Computed values

| formula | space group | case | functional | result | experiment |
|---|---|---|---|---|---|
| SrK$_3$F$_5$ | P$\bar{6}$m2, No. 187 | - | r2SCAN meta-GGA | calculated density 2.78 g/cc; ΔE vs. competing phases 137 meV/atom; crystal binding energy relative to isolated atoms 4.20 eV per atom | - |
| TaSnGaS$_5$ | P$\bar{3}$, No. 147 | - | r2SCAN+rVV10 | calculated density 5.09 g/cc; ΔE vs. competing phases 55 meV/atom; crystal binding energy relative to isolated atoms 4.60 eV per atom; DOS at E$_F$ 0.19 per eV per atom | - |
| NiCo$_3$ | P6$_3$/mmc, No. 194 | - | r2SCAN meta-GGA | calculated density 9.22 g/cc; ΔE vs. competing phases -9 meV/atom; crystal binding energy relative to isolated atoms 4.73 eV per atom; DOS at E$_F$ 0.50 per eV per atom | - |
| WMn$_2$NiO$_6$ | R3, No. 146 | - | r2SCAN+U | calculated density 6.67 g/cc; ΔE vs. competing phases 40 meV/atom | - |
| RuCaSb$_2$Te$_6$ | Pmn2$_1$, No. 31 | - | r2SCAN meta-GGA | calculated density 6.13 g/cc; ΔE vs. competing phases 79 meV/atom; crystal binding energy relative to isolated atoms 3.20 eV per atom; DOS at E$_F$ 0.12 per eV per atom | - |
| HfNbNi2 | Pmmn | - | r2SCAN meta-GGA | calculated density 10.60 g/cc; crystal binding energy relative to isolated atoms 5.82 eV per atom; DOS at E$_F$ 0.785 per eV per atom | - |
| AgSbTe3 | R-3m | - | r2SCAN+rVV10 | calculated density 7.04 g/cc; crystal binding energy relative to isolated atoms 2.76 eV per atom; DOS at E$_F$ 0.412 per eV per atom | - |
| TeSeO | P1, No. 1 | - | r2SCAN+rVV10 | calculated density 5.30 g/cc; ΔE vs. competing phases 35 meV/atom; crystal binding energy relative to isolated atoms 3.22 eV per atom | - |
| Mn$_4$V$_2$Ti$_5$ZrC$_2$ | I$\bar{4}$m2, No. 119 | - | r2SCAN meta-GGA | calculated density 5.67 g/cc; ΔE vs. competing phases 36 meV/atom; crystal binding energy relative to isolated atoms 5.15 eV per atom; DOS at E$_F$ 0.70 per eV per atom | - |
| Al$_2$C | R$\bar{3}$m, No. 166 | NSP calculation | r2SCAN meta-GGA | calculated density 2.76 g/cc; crystal binding energy relative to isolated atoms 4.96 eV per atom; DOS at E$_F$ 0.16 per eV per atom | - |
| Pd$_3$Co$_2$ | P4$_1$32, No. 213 | - | r2SCAN meta-GGA | calculated density 10.73 g/cc; ΔE vs. competing phases 28 meV/atom; crystal binding energy relative to isolated atoms 4.35 eV per atom; DOS at E$_F$ 0.88 per eV per atom | - |
| TiScO$_3$ | R$\bar{3}$, No. 148 | - | r2SCAN+U | calculated density 4.17 g/cc; ΔE vs. competing phases 33 meV/atom | - |
| Co$_2$Mn$_6$Ti$_3$Zr | P3m1, No. 156 | - | r2SCAN meta-GGA | calculated density 6.41 g/cc; ΔE vs. competing phases 47 meV/atom; crystal binding energy relative to isolated atoms 4.23 eV per atom; DOS at E$_F$ 0.56 per eV per atom | - |
| MnBaO$_2$ | Imma, No. 74 | - | r2SCAN meta-GGA | calculated density 5.67 g/cc; ΔE vs. competing phases 86 meV/atom; crystal binding energy relative to isolated atoms 5.08 eV per atom | - |
| Pb$_4$Sr$_{12}$Po$_3$Te$_{13}$ | R3m, No. 160 | - | r2SCAN+rVV10 | calculated density 5.85 g/cc; ΔE vs. competing phases 22 meV/atom; crystal binding energy relative to isolated atoms 3.95 eV per atom | - |
| rhombohedral FeBiO$_3$ | - | - | r2SCAN+U | calculated density 8.29 g/cc | density = 8.31 g/cm³ (polycrystal, pycnometer) |
| CaAlO$_5$As | C2/c, No. 15 | - | r2SCAN+rVV10 | calculated density 4.12 g/cc; ΔE vs. competing phases 23 meV/atom; crystal binding energy relative to isolated atoms 5.54 eV per atom | - |
| PaInO$_4$ | Pbcn, No. 60 | - | r2SCAN meta-GGA | calculated density 8.07 g/cc; ΔE vs. competing phases 50 meV/atom; crystal binding energy relative to isolated atoms 6.32 eV per atom | - |
| BiSc3O6 | R-3 | no spin | r2SCAN+rVV10 | calculated density 5.47 g/cc; crystal binding energy relative to isolated atoms 6.42 eV per atom | - |
| GeIr$_2$O$_5$ | Pm, No. 6 | - | r2SCAN meta-GGA | calculated density 10.40 g/cc; ΔE vs. competing phases 100 meV/atom; crystal binding energy relative to isolated atoms 5.16 eV per atom; DOS at E$_F$ 0.35 per eV per atom | - |
| WTaCaC | Cmcm, No. 63 | - | r2SCAN meta-GGA | calculated density 8.89 g/cc; ΔE vs. competing phases 78 meV/atom; crystal binding energy relative to isolated atoms 6.68 eV per atom; DOS at E$_F$ 0.43 per eV per atom | - |
| Hf2CO2 | P21/m | - | r2SCAN+rVV10 | calculated density 11.30 g/cc; ΔE vs. competing phases 91 meV/atom; crystal binding energy relative to isolated atoms 8.03 eV per atom; DOS at E$_F$ 0.04 per eV per atom | - |
| CsRuO4(O2)Cl | P21 | - | r2SCAN meta-GGA | calculated density 3.40 g/cc; ΔE vs. competing phases 28 meV/atom; crystal binding energy relative to isolated atoms 3.70 eV per atom | - |
| Mg2ZrAu | Ama2 | - | r2SCAN meta-GGA | calculated density 7.02 g/cc; ΔE vs. competing phases 205 meV/atom; crystal binding energy relative to isolated atoms 3.34 eV per atom; DOS at E$_F$ 0.65 per eV per atom | - |